Simulation summary

glassy InGaZnO$_4$, O atom (bonded to 1 Ga and 2 Zn at 1.83 to 1.93 Å), defect-free, melt-quenched sample 4; r2SCAN meta-GGA (remark: such values missed their lab check; a learned potential made the glass); quadrupole coupling C_Q of ¹⁷O: 5.15 MHz; field-gradient asymmetry η: 0.40